Computed values

The etch step (*Ge)GeF3 + HF(g) → *GeH + GeF4(g) (HF breaking the last Ge-Ge back bond; once the site has reacted with 2 HF) on Ge(111) with a monolayer of H (one on each outermost Ge atom) (A_cell = 1.25 nm²) was studied in HSE06-D3(BJ)//r²SCAN+rVV10 (remark: not checked against measurements; a better way to the gas may need less; may include the relief of strain in an etched pit; other bonds change too; the product probably lies well above its usual form), where its desorption energy E_des of the volatile product equals 0.34 eV. The reaction N-H* + ZrCp(NMe2)3 → N-Zr(C5H5)(NMe2)2* + HNMe2 (first ligand exchange) on beta-Si3N4 (0001) surface, 6.0 NH2/nm² + 6.0 NH/nm² (in-plane supercell area 1.50 nm²) was studied in RPBE//r²SCAN+rVV10 (remark: not checked against measurements; includes a rearrangement after desorption), where its desorption energy E_des (gaseous product) equals -1.69 eV. The etch step (*Si)2(*SiCl)SiCl → the surface without it + SiCl2(g) (SiCl2 leaving, with its neighbour's Cl; biaxially strained by -2%) on Si(100)-(2×1), with one Cl on each dimer atom (1.14 nm² cell) was studied in rev-vdW-DF2//r²SCAN+rVV10 (remark: r2SCAN+rVV10 missed its lab check on desorption; for the first to leave a perfect terrace; the product is barely a minimum), where its desorption energy E_des of the volatile product equals 0.52 eV. Within RPBE//r²SCAN+rVV10, the etch step *WBr + *Br → WBr2(g) (the W is an adatom, and takes Br from the terrace) on W(110) with 0.9 Br per nm² on its terrace (1.13 nm² cell) (remark: not checked against measurements; the open-shell product is less sure) is found to have a desorption energy of the product molecule of 5.66 eV.